Crystal, Space group, Case, Method, Remark, Result
B5P2AsSb2, P1, "P1 ordered phase, 44% dissimilar pairs", HSE06, -, ρ_calc 5.066 g cm⁻³; mean nearest-neighbour distance 2.026 Å; lattice constant a 5.915 Å; lattice parameter b 5.954 Å; c lattice constant 9.054 Å
PtPd2Se6, C2/m, -, HSE06, -, calculated bandgap energy 0.00 eV
Ag3CrF7, Cm, fixed Ag3TiF7 cell, HSE06, doubtful, calculated bandgap energy 1.19 eV
Pd6AuCu2Sn3, Pmmm, -1.5% (010) biaxial strain, optB88-vdW, -, calculated bandgap energy 0.00 eV
CuSi, Immm, -, LDA, -, volume 13.4 Å^3/atom
Y2Zn17, R-3m, +2.4% (0001) biaxial strain, PBEsol, -, optical reflectivity at a wavelength of 589 nm 66.48 %; n(193 nm) 0.403; extinction coefficient k at 193 nm 2.095
V4Ru8Ga3Si, Pmmm, uniaxial [010] strain of -1%, PBEsol, -, volume 13.1 Å^3/atom
Na2LiCu3C6, R32, fixed Na2LiAu3C6 cell, DSH, -, energy at which optical absorption first reaches 10 per micrometre 5.010 eV; optical reflectivity at a wavelength of 589 nm 7.797 %; n(589 nm) 1.775; extinction coefficient k at 589 nm 0.000; n(193 nm) 1.721; extinction coefficient k at 193 nm 0.704
HfNb3O8, R-3m, -, MACE-MPA-0 (machine-learned potential), -, volume 10.8 Å^3/atom
Cs2NaIrO6, Fm-3m, -, PBEsol, -, ν_H 0.277; longitudinal sound velocity v_l (polycrystalline) 3.501 km s⁻¹; transverse sound velocity v_t of the polycrystalline aggregate 1.946 km s⁻¹; Debye temperature Θ_D from the average sound velocity 256.4 K
BiS, C2/m, at 3 GPa, rev-vdW-DF2, -, DOS near E_F (about ±0.4 eV) 0.384 states/eV per atom
Mn4Ni5, I4/mmm, -1.5% (001) biaxial strain, r2SCAN, not the ground state, net magnetization 2.01 μ_B/atom